DFT results

At the rev-vdW-DF2 level, PH2 on Al/Ru-terminated RuAl(110) shows a shortest adsorbate-to-substrate P–Ru bond distance of 2.32 Å, a shortest adsorbate-to-substrate P–Al bond distance of 2.85 Å and a r(P–H) within the adsorbate of 1.43 Å.